{"formula": "amorphous InGaZnO4 (cooled at 3 K/ps)", "case": "Ga atom (bonded to 4 O; 2.90 Å from the defect) at interstitial H (charge -1; as a hydroxyl; nearest metals Ga at 2.4 Å, In at 2.6 Å, Ga at 2.7 Å, Ga at 2.9 Å and Zn at 3.1 Å)", "xc": "HSE06 on r2SCAN geometries", "remark": "such values missed their lab check; a learned potential made the glass; metals trap two of the electrons, and in HSE06 such forms are almost never as stable as charge +1", "quadrupole interaction constant C_Q of the ⁷¹Ga nucleus [MHz]": -17.7}